Calculations on a neutral vacant Bi site (site 1 of 2) in Bi2RuFeO6 (No. 146) (30-atom cell) with PBE (remark: not the ground state; doubtful) yield a mean outward NN displacement Δr around the defect of 0.264 angstrom and a largest displacement of a host atom of 0.644 angstrom.

With PBEsol, we obtain for a neutral vacant In site in CuInSn2P4 (No. 82) (32-atom cell) a mean outward NN displacement Δr around the defect of -0.296 angstrom and a largest displacement of a host atom of 0.303 angstrom.